{"compound": "diffusion of the pair of substitutional Pd and a vacancy on Al sites along the Σ5 (210)[001] symmetric tilt grain boundary in L12 Al3Sc", "method": "RPBE", "remark": "not checked against measurements", "segregation energy from the same defect in bulk Al3Sc (negative if bound) [eV]": -1.54}